DFT results

Within r2SCAN, rock-salt TbS is found to have a width of the transparency window above the lowest plasmon of 0.00 eV, a width of the energy window where the principal components of Re ε differ in sign of 0.00 eV, a CIELAB chroma of 27, a L* value of 92, an a* value of -5 and a CIELAB b* of 27.
Within r2SCAN, from the optical spectrum, SmCuAl intermetallic in P6̄2m, #189 is found to have a Drude plasma frequency of 3.04 eV.